HfAsO4F (C2/m), selenium substitutional on oxygen (SeO) (site 1 of 3), site fraction 1/16 | TM (remark: doubtful: it includes the strain energy of another functional's geometry) | substitution energy: 3.2 eV
ZrIrSn (P-62c), gallium substitutional on tin (GaSn), site fraction 1/12 | rev-vdW-DF2 (remark: doubtful: it includes the strain energy of another functional's geometry) | substitution energy: -0.7 eV
L10 VIr (P4/mmm), Ru substituting for V, 1 in 16 | HSE06 | substitution energy: -0.1 eV
LaAuAs (P63/mmc), silicon substitutional on arsenic (SiAs), site fraction 1/8 | mBEEF (remark: doubtful: it includes the strain energy of another functional's geometry) | substitution energy: 0.4 eV